With r2SCAN on r2SCAN+rVV10 geometries, we obtain for an unsupported 6-cation-layer (100) slab cleaved from ferroelectric o-ZrO2 (Pca21) (Ps ∥ c, 1×2 cell, bare, 1 substitutional Sn on the Zr site per 51 Å² cell, dopants in the subsurface (second) cation layer) (remark: the same calculation in r2SCAN+rVV10 missed its lab check; the doped film is only metastable with the dopants in the middle) a segregation energy from the film's middle (negative if favorable) of -0.060 eV per Sn.